Simulation summary

With RPBE, we obtain for one Ru atom adsorbed on the Co(0001) slab with an applied equibiaxial tensile strain of 3% a d(ad–Co), shortest, most stable site of 2.37 Å, an adsorption height at the most stable site, measured from the clean surface's topmost atom of 1.79 Å, an atoms-in-molecules (AIM) charge at the lowest-energy site of -0.14 e, a magnitude of the Hirshfeld atomic spin population N↑ − N↓ of the adatom at the minimum-energy site of 2.06 μ_B and an E(hcp) − E(fcc) of -0.089 eV.